DFT results

[GGA-PBE] Mo4Ta2CN5 (space group P3m1), (0001) in-plane biaxial strain of +1%: volume = 10.6 Å³ per atom
[r²SCAN] Pt3Co3Fe2 (space group P4mm): computed Eg = 0.00 eV
[GGA-PBEsol] Ti2PbSrO6 (space group P4/mmm) (remark: doubtful: it includes the strain energy of another functional's geometry): E_form = -2.83 eV atom⁻¹
[GGA-PBEsol] HfSr2SiO6 (space group Fm-3m): Hill-averaged Poisson ratio = 0.246, longitudinal acoustic velocity (polycrystalline average) = 7.201 km/s, polycrystalline transverse sound velocity = 4.178 km/s, Debye temperature (elastic) = 611.3 K
[GGA-PBE] Co9Fe3Tb2P7 (space group P-6): lattice parameter a = 9.014 Å, lattice constant c = 3.579 Å
[PBE+D3(BJ)] GaSb3Se3Te3 (space group Cm): E_form = -0.21 eV atom⁻¹
[r²SCAN] MoSnTe4, free-standing 2D crystal: workfunction = 4.99 eV
[GGA-PBE] RbSrLaTeO6 (space group F-43m), +1.6% biaxial strain in the (111) plane (remark: doubtful: the cells may differ in a second way, such as a distortion that only some of them made, so their differences needn't come from the stated change): ΔE vs. the undeformed cell = -1.036 meV atom⁻¹, half-trace of the in-plane stress tensor (compression negative) = 1.458 GPa
[r2SCAN+rVV10] SnGeBi4Se8, free-standing 2D crystal (remark: doubtful): ionization potential (IP) = 5.81 eV
[GGA-PBEsol] Zn3Ba2As2O2 (space group I4/mmm), (100) in-plane biaxial strain of +1.5%: volume = 19.0 Å³ per atom
[LAK] IrRu3O8 (space group Cmmm), (010) in-plane biaxial strain of +1%: volume = 11.1 Å³ per atom
[r²SCAN] Al2Ga6P7As (space group P3m1), (0001) in-plane biaxial strain of +1.5%: directional harmonic mean hole mass ⟨1/mh*⟩⁻¹ = 0.331 m_e, ΔE vs. the undeformed cell = 5.674 meV atom⁻¹, half-trace of the in-plane stress tensor (compression negative) = 2.933 GPa
[GGA-PBEsol] In3AgNi2 (space group Cmmm): volume = 18.3 Å³ per atom
[PET-OMat-S (machine-learned potential)] titanium (space group Fm-3m): bulk modulus B = 85 GPa [expt.: Ti (hcp, P63/mmc): bulk modulus = 106 GPa]
[GGA-PBE] AlGaIn2O6 (space group Cm), +1% biaxial strain in (100), no Poisson relaxation (remark: doubtful): directional harmonic mean hole mass ⟨1/mh*⟩⁻¹ = 4.808 m_e
[PW91+U] cubic barium titanate: computed Eg (direct) = 2.182 eV [expt.: band gap = 3.41 eV (thermal gap from high-temperature equilibrium conductivity (above 600 C), conductivity minimum vs PO2)]
[GGA-PBEsol] WHfN2 (space group P-6): bulk modulus B = 305 GPa
[PBE+D3] beta-silicon nitride, +0.75% shear, axes [11-20] and [1-100]: directional harmonic mean hole mass ⟨1/mh*⟩⁻¹ = 1.006 m_e, ΔE vs. the undeformed cell = 0.205 meV atom⁻¹, shear stress component = 0.788 GPa
[optB88-vdW] IrNb2ZrSi4 (space group Pm): volume = 15.9 Å³ per atom
[PET-OMAD-S (machine-learned potential)] ZnCdCs6Br10 (space group I-42m), (001) in-plane biaxial strain of +3%: volume = 39.6 Å³ per atom
[PET-OMat-S (machine-learned potential)] Ge9Si (space group I-4m2): wavenumber of the lowest-lying optical phonon at the Brillouin zone centre (negative if imaginary) = 62.39 cm^-1
[r²SCAN] cubic perovskite cesium tin iodide: GH = 8.77 GPa, E_VRH = 22.55 GPa, stiffness matrix element C11 = 41.88 GPa, stiffness matrix element C12 = 5.29 GPa, stiffness matrix element C44 = 5.10 GPa
[GGA-PBEsol] WVZr2Se8, free-standing 2D crystal, in-plane εxx = εyy = +1.2% (remark: not the ground state): workfunction = 5.14 eV
[GGA-PBE] Al2Mo (space group Cmmm): density of states within about 0.2 eV of the Fermi energy = 0.741 states/eV per atom
[GGA-PBE] AlZnLiF6 (space group P312): volume = 10.6 Å³ per atom
[GGA-PBEsol] Al4As3Bi (space group P3m1) (remark: without LO-TO splitting): highest phonon wavenumber at q = 0 (without LO–TO splitting) = 353 cm^-1
[SevenNet-0 (machine-learned potential)] ScInAl2O6 (space group R3), -4.5% uniaxial strain along [0001]: volume = 10.0 Å³ per atom
[PET-MAD-S 1.6 (machine-learned potential)] TaSi4C5 (space group Imm2): GH = 126.3 GPa, E_VRH = 315.1 GPa
[HSE06] Ga2Tl2SSe3, free-standing 2D crystal (remark: doubtful): electron affinity χ = 5.14 eV
[r²SCAN] MoZrK2O6 (space group P4/mmm), pressurized to 6 GPa: computed Eg = 0.00 eV
[GGA-PBEsol] tin selenide, free-standing 2D crystal: ionization potential (IP) = 4.21 eV
[GGA-PBEsol] InAg5AsO6 (space group P312): E_form = -0.71 eV atom⁻¹